{"formula": "MgAg2SnSe4", "sg": "I-4", "case": "point defect Bi(Sn), 1 in 4", "xc": "LDA+SOC", "calculated HOMO-LUMO gap [eV]": 0.000}
{"formula": "Ga8Te3Se4S", "sg": "Pm", "case": "point defect S(Te)⁰ (site 2 of 3), 32-atom cell", "xc": "rVV10", "calculated HOMO-LUMO gap [eV]": 0.195}
{"formula": "β-magnesium molybdate", "case": "point defect P(Mg) (site 1 of 2), 12.5% P", "xc": "PBEsol", "calculated HOMO-LUMO gap [eV]": 0.226}
{"formula": "Mg3Cd3S4Te2", "sg": "P3m1", "case": "point defect V(Cd)⁰ (next to 1 S and 3 Te), 48-atom cell", "xc": "MGGAC", "calculated HOMO-LUMO gap [eV]": 0.000}
{"formula": "Sc2ZnO4", "sg": "Fd-3m", "case": "Cu substituting for Zn, 1 in 4", "xc": "HSE06", "calculated HOMO-LUMO gap [eV]": 2.642, "net magnetic moment of the simulation cell (spin only) [Bohr magnetons]": 1, "maximum local spin moment [Bohr magnetons]": 0.829}
{"formula": "ordered Ge0.1875Si0.8125", "sg": "C2", "case": "point defect V(Ge)⁰ (site 2 of 2), 48-atom cell", "xc": "r2SCAN", "calculated HOMO-LUMO gap [eV]": 0.000}
{"formula": "chalcopyrite copper gallium diselenide", "xc": "PBEsol", "calculated HOMO-LUMO gap [eV]": 0.098}
{"formula": "In2SnTe", "sg": "I-42d", "case": "point defect Zn(In), 1 in 16", "xc": "LDA", "calculated HOMO-LUMO gap [eV]": 0.000}
{"formula": "chalcopyrite silver indium selenide", "xc": "LDA", "remark": "doubtful: the k-points may have missed a band edge, or a crossing of bands", "calculated HOMO-LUMO gap [eV]": 0.160}
{"formula": "In2NP", "sg": "P3m1", "case": "S substituting for N (site 2 of 4), 1 in 12", "xc": "PBEsol", "calculated HOMO-LUMO gap [eV]": 0.000}
{"formula": "antimony telluride", "sg": "Fdd2", "case": "point defect Sn(Sb), 1 in 12", "xc": "PBEsol", "calculated HOMO-LUMO gap [eV]": 0.000}
{"formula": "In3Al4As7", "sg": "Cm", "case": "point defect V(As)⁰ (site 5 of 7), 42-atom cell", "xc": "HSE06", "calculated HOMO-LUMO gap [eV]": 0.000}